Simulation summary

Formula & Symmetry & Case & Theory & Result \\
\hline
PdGeS & Pca2$_{1}$ & (010) plane strained biaxially by -0.75% & hybrid DFT (HSE06) & longest distance from Ge to its first shell of neighbours 2.461 Å; strain normal to the (010) plane 0.404 % \\
Bi$_{2}$GeO$_{5}$ & Cmc2$_{1}$ & (001) plane strained biaxially by +3% & DFT (r2SCAN) & longest distance from Ge to its first shell of neighbours 1.802 Å; strain normal to the (001) plane -1.003 % \\
TiPtGe2 & Pmc21 & -3% uniaxial strain along [010] & DFT (PBEsol) & longest distance from Ge to its first shell of neighbours 2.922 Å; mean transverse strain 1.504 % \\
ordered Sn$_{0.5}$Ge$_{0.5}$O & Pc & (010) plane strained biaxially by +0.5% & r²SCAN+rVV10 & longest distance from Ge to its first shell of neighbours 1.937 Å; strain normal to the (010) plane -0.314 % \\
Cu$_{4}$Hg$_{2}$SiGeS$_{4}$Se$_{4}$ & P1 & - & hybrid DFT (HSE06) & longest distance from Ge to its first shell of neighbours 2.371 Å \\
Hf2TiNi4Ge4 & Immm & -0.8% uniaxial strain along [010] & DFT (r2SCAN) & longest distance from Ge to its first shell of neighbours 2.850 Å; mean transverse strain 0.214 % \\
SnGeSSe & P2$_{1}$/m & (001) plane strained biaxially by -2% & r²SCAN+rVV10 & longest distance from Ge to its first shell of neighbours 2.567 Å; strain normal to the (001) plane 1.006 % \\
TaVGe & Imma & -0.8% [100] uniaxial strain & DFT (r2SCAN) & longest distance from Ge to its first shell of neighbours 2.947 Å; mean transverse strain 0.224 % \\
Ge$_{3}$SeTe$_{2}$ & Pmmn & (100) plane strained biaxially by -1% & hybrid DFT (HSE06) & longest distance from Ge to its first shell of neighbours 3.116 Å; strain normal to the (100) plane 0.376 % \\
CoNi7Si2Ge2 & Pm & at 5 GPa & DFT (r2SCAN) & longest distance from Ge to its first shell of neighbours 2.709 Å; change in volume -2.449 % \\
Rh5Ge & C2/m & +3% biaxial strain in the (001) plane & DFT (r2SCAN) & longest distance from Ge to its first shell of neighbours 2.785 Å; strain normal to the (001) plane -2.187 % \\
Si7GeSn6 & Imm2 & - & DFT (r2SCAN) & longest distance from Ge to its first shell of neighbours 2.619 Å \\
Cs3AuGe4 & Pmmn & - & DFT (r2SCAN) & longest distance from Ge to its first shell of neighbours 2.736 Å \\
ordered NiGe$_{1.5}$Si$_{0.5}$ & Aem2 & under 4.5 GPa pressure & DFT (r2SCAN) & longest distance from Ge to its first shell of neighbours 3.096 Å; change in volume -3.177 % \\
Cu$_{2}$GeS$_{3}$ & Imm2 & - & DFT (r2SCAN) & longest distance from Ge to its first shell of neighbours 2.357 Å \\
NbGe & Immm & +0.75% uniaxial strain along [100] & DFT (r2SCAN) & longest distance from Ge to its first shell of neighbours 2.709 Å; mean transverse strain -0.162 % \\